First-principles data

bare Si(111), with adatoms and rest atoms (2×2), one impact of a neutral 50 eV Ar atom, incident along the normal, on a line that passes 1.28 Å from Si 1.3 Å below the top and 1.35 Å from Si 1.8 Å below the top, slab at 0 K, depths below the host's highest atom, negative above it by r2SCAN molecular dynamics (remark: one trajectory, not a mean) => lattice kinetic energy of the slab at time 0.8 fs 0.00 eV, lattice kinetic energy of the slab at time 5 fs 0.00 eV, lattice kinetic energy of the slab at time 9.2 fs 0.00 eV, lattice kinetic energy of the slab at time 13.5 fs 0.04 eV, lattice kinetic energy of the slab at time 17.9 fs 0.71 eV, lattice kinetic energy of the slab at time 20.9 fs 3.14 eV
clean Ge(100) surface with the p(2×2) buckled-dimer reconstruction, one impact of a neutral 25 eV Ar atom, incident along the normal, aimed at a point 0.1 Å from the highest Ge atom, on a line that passes 0.10 Å from Ge at the top and 1.87 Å from Ge 1.6 Å below the top, slab at 0 K, depths below the host's highest atom, negative above it by r2SCAN molecular dynamics (remark: one trajectory, not a mean) => lattice kinetic energy of the slab at time 1.2 fs 0.00 eV, lattice kinetic energy of the slab at time 7.1 fs 0.00 eV, lattice kinetic energy of the slab at time 13.1 fs 0.00 eV, lattice kinetic energy of the slab at time 19.2 fs 0.11 eV, lattice kinetic energy of the slab at time 26.6 fs 5.24 eV, lattice kinetic energy of the slab at time 31.3 fs 16.24 eV
adsorbate-free amorphous Al2O3, one impact of a neutral 35 eV Ar atom, incident along the normal, aimed at a point 0.1 Å from the highest atom, which is O, on a line that passes 0.10 Å from O at the top and 1.49 Å from Al 0.5 Å below the top, slab at 0 K, depths below the host's highest atom, negative above it by r2SCAN molecular dynamics (remark: the total energy wasn't well conserved; one trajectory, not a mean; a learned potential made the glass) => lattice kinetic energy of the slab at time 43.5 fs 20.31 eV, lattice kinetic energy of the slab at time 74.4 fs 16.18 eV, lattice kinetic energy of the slab at time 156.5 fs 14.05 eV, lattice kinetic energy of the slab at time 224.1 fs 14.03 eV, lattice kinetic energy of the slab at time 256.2 fs 11.46 eV, lattice kinetic energy of the slab at time 321.8 fs 9.34 eV
clean m-ZrO2(-111), one impact of a neutral 25 eV Ar atom, incident along the normal, on a line that passes 0.79 Å from O 1.2 Å below the top and 1.61 Å from Zr 1.2 Å below the top, slab at 0 K, depths below the host's highest atom, negative above it by r2SCAN molecular dynamics (remark: one trajectory, not a mean) => lattice kinetic energy of the slab at time 34.8 fs 8.46 eV, lattice kinetic energy of the slab at time 51.6 fs 9.29 eV, lattice kinetic energy of the slab at time 115.3 fs 7.66 eV, lattice kinetic energy of the slab at time 152.6 fs 9.55 eV, lattice kinetic energy of the slab at time 188.5 fs 9.87 eV, lattice kinetic energy of the slab at time 225.1 fs 9.93 eV
fluorinated monoclinic HfO2(-111) surface with 18.3 F atoms per nm², one impact of a neutral 25 eV Ar atom, incident along the normal, on a line that passes 1.88 Å from F 1.8 Å above the top and 1.18 Å from F 1.2 Å above the top, slab at 0 K, depths below the host's highest atom, negative above it by r2SCAN molecular dynamics (remark: the total energy wasn't well conserved; one trajectory, not a mean) => lattice kinetic energy of the slab at time 1.2 fs 0.00 eV, lattice kinetic energy of the slab at time 7.1 fs 0.00 eV, lattice kinetic energy of the slab at time 13.1 fs 0.02 eV, lattice kinetic energy of the slab at time 19.3 fs 0.71 eV, lattice kinetic energy of the slab at time 22.1 fs 2.09 eV, lattice kinetic energy of the slab at time 27 fs 6.31 eV
bare Cu(111) surface, one impact of a neutral 25 eV O atom, incident along the normal, on a line that passes 0.71 Å from Cu at the top and 1.90 Å from Cu at the top, slab at 0 K, depths below the host's highest atom, negative above it by r2SCAN molecular dynamics (remark: the total energy wasn't well conserved; one trajectory, not a mean) => lattice kinetic energy of the slab at time 20.6 fs 9.07 eV, lattice kinetic energy of the slab at time 26 fs 11.63 eV, lattice kinetic energy of the slab at time 30.9 fs 11.10 eV, lattice kinetic energy of the slab at time 36 fs 9.58 eV, lattice kinetic energy of the slab at time 46.4 fs 7.70 eV, lattice kinetic energy of the slab at time 51.9 fs 7.28 eV
α-quartz SiO2(0001) (9.7 geminal silanols per nm²) with 9.7 OH per nm² replaced by Cl, one impact of a neutral 25 eV Ar atom, incident along the normal, on a line that passes 1.93 Å from Cl 0.7 Å above the top and 0.54 Å from O 1.4 Å below the top, slab at 0 K, depths below the host's highest atom, negative above it by r2SCAN molecular dynamics (remark: the total energy wasn't well conserved; one trajectory, not a mean) => lattice kinetic energy of the slab at time 1.2 fs 0.00 eV, lattice kinetic energy of the slab at time 7.1 fs 0.00 eV, lattice kinetic energy of the slab at time 13 fs 0.00 eV, lattice kinetic energy of the slab at time 19 fs 0.07 eV, lattice kinetic energy of the slab at time 25.1 fs 0.43 eV, lattice kinetic energy of the slab at time 31.4 fs 1.07 eV
single WSe2 sheet, one impact of a neutral 35 eV Ar atom, incident along the normal, aimed at a point 0.1 Å from the middle of the widest gap between the top atoms, on a line that passes 1.81 Å from Se at the top and 1.94 Å from Se at the top, slab at 0 K, depths below the host's highest atom, negative above it by r2SCAN molecular dynamics (remark: one trajectory, not a mean) => lattice kinetic energy of the slab at time 306 fs 10.57 eV, lattice kinetic energy of the slab at time 348 fs 9.03 eV